Task: estimate the r2SCAN ΔSCF on r2SCAN+rVV10 geometries result for an O atom (in H2O4Ru; bonded to Ru, and to 2 Si of the surface; one of 2 alike) of reacted RuO4 (split into Ru (on Si), 2 × OH (with H from the slab, on Si) and 2 × O (on Si)) on hydrogen-passivated Si(111) surface with one H per outermost Si atom (surface concentration Γ = 0.87 nm⁻²) (remark: not checked against measurements; other products may be lower).
Answer: initial-state part of BE(O 1s) − BE(1s of Ru-bonded O in RuO4 gas) -1.54 eV

Q: What does r2SCAN ΔSCF on r2SCAN+rVV10 geometries give for an O atom (bonded to C, and to Al of the surface) of intact adsorbed benzaldehyde on am-Al2O3 with a surface OH concentration of 7.2 per nm² (surface concentration Γ = 0.90 nm⁻²) (remark: not checked against measurements; one small patch, and a learned potential made the glass; the surface is metastable, as it has a lower form)?
A: The initial-state part of the O 1s shift (relative to O bonded to C in gaseous benzaldehyde) is 1.55 eV.

Task: estimate the r2SCAN ΔSCF result for Al on Si's site next to C on O's site in alpha-quartz SiO2 (P3221) (charge +3, atom: O with 1 C at 1.12 Å, part of the defect) (remark: such values missed their lab check).
Answer: initial-state component of the oxygen 1s XPS chemical shift, referenced to the defect-free host 6.93 eV

Q: What does r2SCAN ΔSCF give for a substitutional tin impurity at the hafnium site complexed with an oxygen self-interstitial (Sn_Hf–O_i) in baddeleyite-type hafnia (charge +2, atom: O with 2 O at 1.46 to 1.51 Å and 2 Hf at 2.26 to 2.60 Å, part of the defect) (remark: such values missed their lab check)?
A: The initial-state component of the O 1s XPS chemical shift, referenced to the mean of all oxygen sites in the defect-free crystal is 6.12 eV.